akimotoite (MgSiO3) (space group R-3, rhombohedral), Ca-for-Mg substitution, site fraction 1/8
functional: DD-r²SCANH
calculated largest eigenvalue gap in the neighborhood of the Fermi level: 9.974 eV
calculated HOMO-LUMO energy gap ΔE_HL: 9.974 eV
measured: undoped MgSiO3 (enstatite, Pbca): band gap 8.8 eV (300 K, normal-incidence specular reflectance)